Computed values

Crystal & Functional & Energy of formation [eV/atom] & experiment \\
\hline
α-sodium vanadium trioxide & r2SCAN+D4 & -2.53 & formation enthalpy = -1145 kJ/mol (monoclinic, 298 K) \\